DFT results

r²SCAN run on Rh₆GdSb₄ (#187) finished: bulk modulus = 167 GPa
PBE run on Al₂Ni₄Zr₂ScSi₂ (#71) finished: bulk modulus = 141 GPa